| compound | space group | functional | remark | result |
|---|---|---|---|---|
| V4O9 | C2/m | r2SCAN+U+rVV10 | the magnetic order is undecided | maximum local moment m_max 0.72 μB; μ_0M 0.15 T; magnitude of the spin polarisation P at the Fermi energy 100 %; energy gain of the FM state over the most stable alternative spin configuration 0.0 meV per magnetic atom |
| Na3SbO | P-1 | r2SCAN+rVV10 | - | magnetic moment per atom 0.00 μ_B/atom |
| gallium niobate (GaNbO4) | C2/m | HSE | - | theoretical energy band gap 5.22 eV |
| Al2Te2S | Cc | r2SCAN+rVV10 | - | density ρ 3.93 g/cc; energy above the convex hull of competing phases 38 meV per atom; E_coh 3.85 eV per atom |
| Al8Sb3As5 | P-42m | r2SCAN+rVV10 | - | bulk modulus B 68 GPa |
| BiCu3Te4 | P-43m | r²SCAN | - | heat of formation -0.09 eV per atom |
| beta-zinc tetraborate | - | r²SCAN | - | theoretical minimum direct band gap 6.57 eV |
| β-RbNdMo2O8 | - | r²SCAN | - | heat of formation -2.62 eV per atom |